Compound  Space group  Case  Method  Lowest optical phonon at the zone centre (negative if imaginary) [cm⁻¹]
ZrNi2Cu  I4/mmm  -  MACE-MPA-0 (machine-learned potential)  128.5
orthorhombic O  Cmcm, #63  under 6 GPa  rVV10  169.6